| formula | case | method | remark | free-surface minus interface segregation energy per solute atom (Rice-Wang, negative = embrittling), with the most stable site on either fracture surface [eV] | Δ(2γ_int), solute at its most stable site on either fracture surface [J m⁻²] |
|---|---|---|---|---|---|
| Cl at the bcc Mo Σ11 (113)[1-10] symmetric tilt boundary | one solute atom per 0.99 nm² | r2SCAN | only its sign was checked against measurements | -4.10 | -0.67 |